rev-vdW-DF2 run on layer of Al adatoms on the (211) surface of Rh, 1.07 nm² cell finished: work function for an areal density of 16.9 adsorbates per nm² = 4.68 eV, mean Bader partial charge summed over each adsorbate, at 16.9 adsorbates per square nanometer = 0.99 e
RPBE on rescaled r2SCAN geometries run on Al (Fm-3m), free-standing 0.69 nm thick (111) film, 3 atomic layers, with 7.3 O atoms/nm² adsorbed in an ordered layer on the top face (remark: this method missed its lab check on elements' work functions) finished: WF (avg. of top and bottom faces) = 4.02 eV
r2SCAN+rVV10 run on pseudomorphic Ru on Ir(111), 1 monolayer finished: Φ = 5.26 eV, shortest interfacial bond length to substrate Ir = 2.62 Å, atoms-in-molecules (AIM) charge per atom of the first layer = 0.06 e, magnitude of the Hirshfeld spin moment per top-layer atom = 0.00 μB, d-band center of the top layer relative to the Fermi level = -1.56 eV
PBEsol on rescaled r2SCAN geometries run on titanium disilicide (Fddd), freestanding [001]-oriented nanowire, 0.79 nm in diameter,, with a the shortest axis and c the longest, 30 atoms per repeat, as Ti10Si20 (remark: this method missed its lab check on elements' work functions; partly reconstructed from the ideal cut; counted from a Fermi level inside its gap) finished: work function Φ = 3.98 eV
rev-vdW-DF2 run on an adlayer of NiCp on Ni/Si-terminated NiSi(111), 1.54 nm² cell finished: work function for an areal density of 2.6 adsorbates per nm² = 4.06 eV, mean Bader partial charge summed over each adsorbate, at 2.6 adsorbates per square nanometer = -0.33 e, work function for an areal density of 3.2 adsorbates per nm² = 3.91 eV, mean Bader partial charge summed over each adsorbate, at 3.2 adsorbates per square nanometer = -0.42 e, work function for an areal density of 3.9 adsorbates per nm² = 3.85 eV, mean Bader partial charge summed over each adsorbate, at 3.9 adsorbates per square nanometer = -0.42 e
PBEsol on rescaled r2SCAN geometries run on ruthenium aluminide (Pm-3m), freestanding 1.04-nm-thick (100)-oriented thin film, 7 atomic layers, both faces Al-terminated, with 5.6 F atoms/nm² adsorbed in an ordered layer on the top face (remark: this method missed its lab check on elements' work functions) finished: WF (avg. of top and bottom faces) = 4.69 eV
r2SCAN+rVV10 run on individual In atom on a free-standing graphene membrane with one C vacancy, its 3 undercoordinated neighbours replaced by N, where it lands, in a periodic sheet of 71 atoms finished: φ on the metal-atom side = 4.42 eV
r2SCAN+rVV10 run on pseudomorphic Pd film on Cu(111), 2 monolayers finished: Φ = 5.49 eV, shortest interfacial bond length to substrate Cu = 2.64 Å, atoms-in-molecules (AIM) charge per atom of the first layer = -0.07 e, magnitude of the Hirshfeld spin moment per top-layer atom = 0.00 μB, d-band center of the top layer relative to the Fermi level = -2.31 eV
rev-vdW-DF2//r2SCAN+rVV10 run on Ru(0001), with a quarter layer of O in hcp hollows (2×2), 1.01 nm² cell finished: Φ = 5.44 eV
rev-vdW-DF2 run on an adlayer of CN on Si-terminated Mo5Si3(110), 1.01 nm² cell finished: work function for an areal density of 6.0 adsorbates per nm² = 7.61 eV, mean Bader partial charge summed over each adsorbate, at 6.0 adsorbates per square nanometer = -0.75 e, work function for an areal density of 7.0 adsorbates per nm² = 7.93 eV, mean Bader partial charge summed over each adsorbate, at 7.0 adsorbates per square nanometer = -0.74 e
rev-vdW-DF2 run on NH2 adlayer on Mo/Si-terminated t-MoSi2(110), 1.25 nm² cell (remark: the surface itself rearranges) finished: work function for an areal density of 11.2 adsorbates per nm² = 2.83 eV, mean Bader partial charge summed over each adsorbate, at 11.2 adsorbates per square nanometer = -0.68 e, work function for an areal density of 12.8 adsorbates per nm² = 2.93 eV, mean Bader partial charge summed over each adsorbate, at 12.8 adsorbates per square nanometer = -0.67 e, work function for an areal density of 14.4 adsorbates per nm² = 2.84 eV, mean Bader partial charge summed over each adsorbate, at 14.4 adsorbates per square nanometer = -0.67 e
rev-vdW-DF2 run on CH3CH(CH2)CH3 adlayer on the Al/Ni-terminated NiAl(110) surface, 0.94 nm² cell (remark: the surface itself rearranges; at best metastable in rev-vdW-DF2; a forced packing, past saturation) finished: work function for an areal density of 7.5 adsorbates per nm² = 3.94 eV, mean Bader partial charge summed over each adsorbate, at 7.5 adsorbates per square nanometer = -0.63 e
DFT-r2SCAN run on tantalum (Im-3m), freestanding [111]-oriented nanowire, 1.73 nm in diameter,, 37 atoms per repeat (remark: this method missed its lab check on elements' work functions; magnetic here, unlike the bulk, perhaps spuriously) finished: work function Φ = 4.38 eV
rev-vdW-DF2 run on Cl adatom overlayer on Al/Co-terminated CoAl(110), 0.91 nm² cell finished: work function for an areal density of 6.6 adsorbates per nm² = 5.31 eV, mean Bader partial charge summed over each adsorbate, at 6.6 adsorbates per square nanometer = -0.68 e, work function for an areal density of 7.7 adsorbates per nm² = 5.37 eV, mean Bader partial charge summed over each adsorbate, at 7.7 adsorbates per square nanometer = -0.68 e, work function for an areal density of 8.8 adsorbates per nm² = 5.42 eV, mean Bader partial charge summed over each adsorbate, at 8.8 adsorbates per square nanometer = -0.70 e
r2SCAN+rVV10 run on pseudomorphic Os on Al(100), 1 monolayer finished: Φ = 5.23 eV, shortest interfacial bond length to substrate Al = 2.56 Å, magnitude of the Hirshfeld spin moment per top-layer atom = 0.98 μB, d-band center of the top layer relative to the Fermi level = -1.22 eV
RPBE on rescaled r2SCAN geometries run on CuAl2 (I4/mcm), free-standing 0.75 nm thick (101) film, 12 atomic layers, both faces Al-terminated and cut 0.34 Å above the next Cu layer, with 4.3 H atoms/nm² adsorbed in an ordered layer on the top face (remark: this method missed its lab check on elements' work functions) finished: WF (avg. of top and bottom faces) = 4.33 eV
rev-vdW-DF2 run on Al(CH3)* on Ni(111), 0.85 nm² cell finished: work function for an areal density of 9.4 adsorbates per nm² = 4.29 eV, mean Bader partial charge summed over each adsorbate, at 9.4 adsorbates per square nanometer = 1.12 e, work function for an areal density of 10.6 adsorbates per nm² = 4.38 eV, mean Bader partial charge summed over each adsorbate, at 10.6 adsorbates per square nanometer = 1.07 e
rev-vdW-DF2//r2SCAN+rVV10 run on initially unpassivated molybdenum (110) surface with sulfur adsorbed to an areal density of 7.2 atoms/nm², 0.84 nm² cell (remark: r2SCAN+rVV10 missed its lab check on level shifts) finished: Φ = 5.23 eV, work function change relative to the unmodified surface = 0.45 eV
rev-vdW-DF2 run on CH3C adsorbed on Si-terminated tetragonal WSi2(112), 1.24 nm² cell (remark: the surface itself rearranges) finished: work function for an areal density of 5.6 adsorbates per nm² = 3.86 eV, mean Bader partial charge summed over each adsorbate, at 5.6 adsorbates per square nanometer = -1.72 e, work function for an areal density of 6.4 adsorbates per nm² = 3.85 eV, mean Bader partial charge summed over each adsorbate, at 6.4 adsorbates per square nanometer = -1.71 e, work function for an areal density of 8.0 adsorbates per nm² = 3.86 eV, mean Bader partial charge summed over each adsorbate, at 8.0 adsorbates per square nanometer = -1.70 e
rev-vdW-DF2 run on an adlayer of Me-amd on Ni-terminated δ-Ni2Si(100) (axes b < a < c), 1.05 nm² cell, Me-amd: N,N'-dimethylacetamidinate (remark: the surface itself rearranges; a forced packing, past saturation) finished: work function for an areal density of 4.8 adsorbates per nm² = 3.40 eV, mean Bader partial charge summed over each adsorbate, at 4.8 adsorbates per square nanometer = -0.62 e
r2SCAN+rVV10 run on pseudomorphic Al on V(100), 1 monolayer (remark: the slab's magnetism may be an artefact) finished: Φ = 3.45 eV, shortest interfacial bond length to substrate V = 2.59 Å, atoms-in-molecules (AIM) charge per atom of the first layer = -0.14 e, magnitude of the Hirshfeld spin moment per top-layer atom = 0.00 μB
RPBE on rescaled r2SCAN geometries run on scandium trialuminide (Pm-3m), freestanding 1.89-nm-thick (111)-oriented thin film, 8 atomic layers, with 3.5 O atoms/nm² adsorbed in an ordered layer on the top face (remark: this method missed its lab check on elements' work functions) finished: WF (avg. of top and bottom faces) = 4.16 eV
PBEsol on rescaled r2SCAN geometries run on nickel disilicide (Fm-3m), freestanding 1.24-nm-thick (111)-oriented thin film, 12 atomic layers, both faces Si-terminated and cut 0.78 Å above the next Ni layer, with 8 Cl atoms/nm² adsorbed in an ordered layer on the top face (remark: this method missed its lab check on elements' work functions) finished: WF (avg. of top and bottom faces) = 5.01 eV
rev-vdW-DF2 run on adlayer of atomic Cl on Si-terminated PtSi(011) (axes b < a < c), 1.58 nm² cell finished: work function for an areal density of 5.1 adsorbates per nm² = 5.50 eV, mean Bader partial charge summed over each adsorbate, at 5.1 adsorbates per square nanometer = -0.70 e, work function for an areal density of 5.7 adsorbates per nm² = 5.52 eV, mean Bader partial charge summed over each adsorbate, at 5.7 adsorbates per square nanometer = -0.69 e, work function for an areal density of 6.3 adsorbates per nm² = 5.53 eV, mean Bader partial charge summed over each adsorbate, at 6.3 adsorbates per square nanometer = -0.69 e
rev-vdW-DF2 run on adsorbed layer of chlorine atoms on the N termination of epsilon-TaN(10-11), 1.12 nm² cell finished: work function for an areal density of 0.9 adsorbates per nm² = 4.46 eV, mean Bader partial charge summed over each adsorbate, at 0.9 adsorbates per square nanometer = -0.63 e, work function for an areal density of 3.6 adsorbates per nm² = 4.82 eV, mean Bader partial charge summed over each adsorbate, at 3.6 adsorbates per square nanometer = -0.62 e, work function for an areal density of 5.4 adsorbates per nm² = 5.55 eV, mean Bader partial charge summed over each adsorbate, at 5.4 adsorbates per square nanometer = -0.57 e
rev-vdW-DF2 run on an adlayer of CHC on Si-terminated CoSi2(111), 1.12 nm² cell finished: work function for an areal density of 4.5 adsorbates per nm² = 4.24 eV, mean Bader partial charge summed over each adsorbate, at 4.5 adsorbates per square nanometer = -1.40 e, work function for an areal density of 5.4 adsorbates per nm² = 3.90 eV, mean Bader partial charge summed over each adsorbate, at 5.4 adsorbates per square nanometer = -1.26 e, work function for an areal density of 6.3 adsorbates per nm² = 3.61 eV, mean Bader partial charge summed over each adsorbate, at 6.3 adsorbates per square nanometer = -1.12 e
rev-vdW-DF2 run on an adlayer of atomic Si on Co/Si-terminated CoSi(100), 1.17 nm² cell finished: work function for an areal density of 13.7 adsorbates per nm² = 4.54 eV, mean Bader partial charge summed over each adsorbate, at 13.7 adsorbates per square nanometer = 0.10 e, work function for an areal density of 15.4 adsorbates per nm² = 4.58 eV, mean Bader partial charge summed over each adsorbate, at 15.4 adsorbates per square nanometer = 0.07 e
DFT-r2SCAN run on IrAl (Pm-3m), freestanding 0.64-nm-thick (110)-oriented thin film, 3 atomic layers (remark: this method missed its lab check on elements' work functions) finished: work function Φ = 5.10 eV
rev-vdW-DF2 run on an adlayer of C2H5 on W(110), 1.14 nm² cell finished: work function for an areal density of 5.3 adsorbates per nm² = 3.18 eV, mean Bader partial charge summed over each adsorbate, at 5.3 adsorbates per square nanometer = -0.55 e, work function for an areal density of 6.1 adsorbates per nm² = 3.21 eV, mean Bader partial charge summed over each adsorbate, at 6.1 adsorbates per square nanometer = -0.53 e, work function for an areal density of 7.9 adsorbates per nm² = 3.23 eV, mean Bader partial charge summed over each adsorbate, at 7.9 adsorbates per square nanometer = -0.50 e
RPBE on rescaled r2SCAN geometries run on iridium (Fm-3m), freestanding [110]-oriented nanowire, 0.45 nm in diameter,, 3 atoms per repeat (remark: this method missed its lab check on elements' work functions; the relaxation wasn't fully converged) finished: work function Φ = 4.93 eV
DFT-r2SCAN run on copper (Fm-3m), freestanding 3.03-nm-thick (110)-oriented thin film, 24 atomic layers (remark: this method missed its lab check on elements' work functions) finished: work function Φ = 4.37 eV
rev-vdW-DF2 run on adlayer of Cp on Ru/Si-terminated CsCl-type RuSi(110), 1.7 nm² cell finished: work function for an areal density of 0.6 adsorbates per nm² = 4.63 eV, mean Bader partial charge summed over each adsorbate, at 0.6 adsorbates per square nanometer = -0.67 e, work function for an areal density of 1.2 adsorbates per nm² = 4.28 eV, mean Bader partial charge summed over each adsorbate, at 1.2 adsorbates per square nanometer = -0.73 e, work function for an areal density of 1.8 adsorbates per nm² = 4.09 eV, mean Bader partial charge summed over each adsorbate, at 1.8 adsorbates per square nanometer = -0.60 e